Relaxed structures from a DFT study of Gd in place of Hf paired with a vacancy of O at the 180° domain wall on (100) in polar orthorhombic (Pca21) Hf0.5Zr0.5O2

They can include metastable forms and reference structures, such as a clean host or a free molecule. Learned potentials proposed many of the starting structures, and made any amorphous part.

The defect with the wall at one place (GdHf31O127Zr32, charge +1), relaxed in r2SCAN+rVV10:
191
Lattice="5.0629 5.039 0 -5.0629 5.039 0 -0.0854 -0.0874 41.9046" pbc="T T T"
Hf 0.101 4.932 0.168
Hf 0.101 9.971 0.168
O -2.837 5.782 0.578
O 2.226 5.782 0.578
O -1.229 3.433 1.248
O -1.229 8.472 1.248
O 1.287 3.593 1.358
O 1.287 8.632 1.358
O -0.479 0.804 1.918
O -0.479 5.843 1.918
Zr -2.42 4.908 2.445
Zr 2.643 4.908 2.445
Hf 0.071 2.57 2.775
Hf 0.071 7.609 2.775
O -3.101 6.659 3.22
O 1.962 6.658 3.22
O -1.165 3.947 3.846
O 3.898 3.947 3.846
O -3.717 3.934 3.984
O 1.346 3.934 3.984
O -0.59 1.571 4.507
O -0.59 6.61 4.507
Zr -2.446 2.564 5.051
Zr -2.446 7.603 5.051
Hf 0.087 4.903 5.387
Hf 0.087 9.942 5.387
O -3.134 5.879 5.871
O 1.928 5.879 5.87
O -1.17 3.535 6.447
O -1.17 8.574 6.447
O 1.347 3.538 6.61
O 1.347 8.577 6.61
O -0.596 0.867 7.127
O -0.596 5.906 7.127
Zr -2.444 4.915 7.668
Zr 2.619 4.915 7.668
Hf 0.084 2.57 8.001
Hf 0.084 7.609 8.001
O -3.141 6.634 8.502
O 1.922 6.634 8.502
O -1.17 3.939 9.064
O 3.893 3.939 9.063
O -3.716 3.941 9.232
O 1.347 3.941 9.232
O -0.601 1.57 9.748
O -0.601 6.609 9.748
Zr -2.446 2.565 10.285
Zr -2.446 7.603 10.285
Hf 0.083 4.909 10.618
Hf 0.083 9.948 10.617
O -3.145 5.887 11.128
O 1.917 5.888 11.128
O -1.171 3.545 11.685
O -1.171 8.584 11.682
O 1.346 3.541 11.856
O 1.346 8.579 11.854
O -0.603 0.875 12.37
O -0.603 5.912 12.371
Zr -2.448 4.92 12.902
Zr 2.615 4.92 12.902
Hf 0.081 2.575 13.235
Hf 0.082 7.614 13.233
O -3.147 6.637 13.751
O 1.916 6.636 13.753
O -1.172 3.941 14.309
O 3.89 3.939 14.3
O -3.719 3.948 14.473
O 1.343 3.947 14.48
O -0.606 1.574 14.993
O -0.604 6.612 14.996
Zr -2.451 2.568 15.518
Zr -2.449 7.606 15.518
Hf -4.983 4.912 15.849
Hf 0.08 4.912 15.855
O -3.147 5.888 16.374
O 1.912 5.892 16.377
O -1.176 3.551 16.938
O -1.173 8.592 16.913
O 1.342 3.541 17.104
O 1.341 8.571 17.09
O -0.602 0.888 17.618
O -0.608 5.912 17.629
Zr -2.457 4.925 18.132
Zr 2.618 4.92 18.133
Hf 0.077 2.59 18.476
Hf 0.083 7.612 18.47
O -3.155 6.644 18.997
O 1.915 6.628 19.014
O 3.9 3.935 19.504
O -1.18 3.955 19.583
O -3.72 3.969 19.677
O 1.345 3.968 19.739
O -0.618 1.59 20.252
O -0.571 6.625 20.302
Zr -2.467 2.57 20.742
Zr -2.446 7.627 20.746
Hf -4.954 4.948 21.055
Hf 0.064 4.874 21.139
O -3.141 5.955 21.644
O 1.853 5.952 21.741
O -1.217 8.703 22.069
O -1.177 3.423 22.24
O -3.654 3.633 22.212
O 1.347 3.536 22.377
O -0.638 5.71 22.938
O -0.501 0.802 22.972
Zr -2.469 4.924 23.394
Zr 2.659 4.886 23.41
Gd 0.162 7.595 23.56
Hf 0.078 2.582 23.739
O -3.014 6.675 24.301
O 2.076 6.582 24.362
O -1.17 4.023 24.932
O -1.199 8.824 24.943
O -3.686 3.957 25.009
O 1.311 3.963 24.988
O -0.507 1.635 25.588
Zr -2.451 2.564 26.067
Zr 2.461 2.634 26.103
Hf -4.994 4.881 26.368
Hf 0.078 4.728 26.504
O -3.109 5.855 26.856
O 1.863 5.851 26.901
O -1.261 8.595 27.466
O -1.231 3.525 27.555
O 1.243 3.486 27.597
O 1.278 8.555 27.57
O -0.607 6 27.952
O -0.5 0.784 28.225
Zr -2.551 4.929 28.683
Zr 2.582 4.951 28.716
Hf 0.046 7.67 29.002
Hf 0.027 2.549 29.081
O -2.923 6.772 29.399
O 2.243 6.797 29.392
O 3.73 3.815 30.139
O -1.336 3.867 30.14
O -3.893 4.137 30.141
O 1.181 4.144 30.126
O 0.131 6.708 30.778
O 0.11 1.715 30.902
Zr -2.695 2.582 31.32
Zr 2.351 2.574 31.321
Hf -0.165 4.906 31.634
Hf 4.889 4.894 31.654
O -2.145 5.815 32.02
O 2.91 5.802 32.012
O 1.105 3.491 32.704
O 1.1 8.52 32.695
O -1.413 3.545 32.814
O -1.413 8.582 32.815
O 0.462 0.811 33.382
O 0.464 5.87 33.36
Zr -2.702 4.897 33.919
Zr 2.357 4.898 33.917
Hf -0.164 2.557 34.251
Hf -0.164 7.597 34.255
O -2.028 6.639 34.683
O 3.034 6.642 34.679
O -3.965 3.932 35.297
O 1.096 3.935 35.296
O -1.416 3.929 35.435
O 3.644 3.93 35.436
O 0.506 1.569 35.977
O 0.508 6.603 35.974
Zr -2.689 2.558 36.529
Zr 2.373 2.558 36.53
Hf -0.153 4.894 36.868
Hf 4.91 4.895 36.867
O -2.01 5.859 37.318
O 3.053 5.858 37.318
O 1.11 3.531 37.911
O 1.11 8.57 37.91
O -1.411 3.513 38.035
O -1.411 8.552 38.035
O 0.483 0.83 38.624
O 0.483 5.869 38.623
Zr -2.656 4.897 39.139
Zr 2.408 4.897 39.139
Hf -0.174 2.565 39.472
Hf -0.174 7.604 39.472
O -2.136 6.705 39.906
O 2.927 6.705 39.906
O -3.868 3.845 40.536
O 1.195 3.845 40.536
O -1.323 4.062 40.63
O 3.74 4.062 40.63
O 0.152 1.654 41.272
O 0.153 6.693 41.272
Zr -2.649 2.519 41.749
Zr 2.414 2.519 41.749
